Computed values

Compound & System & Functional & Remark & (+2/+1) charge transition level above the a-InGaZnO$_4$ VBM [eV] \\
\hline
oxygen vacancy (V_O) close to the interface between amorphous SiO$_2$ and amorphous InGaZnO$_4$ & 2.2 Å into the amorphous InGaZnO4 from interface 2, at a site bonded to 1 Ga + 2 Zn & TASK & one site in one model; one charge is only metastable; the glass itself may hold the carrier; the defect moves or rebonds away from this site; not converged with the cell's size; an unsure charge correction; a lower structure may be missing; the same calculation in HSE06 missed its lab check & 2.73 \\